We ran GGA-PBEsol on the H_i[0] defect in La2PtPdP2 (P-6m2, #187) (24-atom cell) and found that its DOS within ~0.4 eV of EF is 0.321 states/eV per atom. We ran BEEF-vdW on Sr2HfIrO6 (C2/m, #12) and found that its DOS within ~0.4 eV of EF is 0.394 states/eV per atom, its spin polarization ratio near the Fermi energy is -38.33 % and its maximum spin magnetic moment on a single atom is 0.601 Bohr magnetons.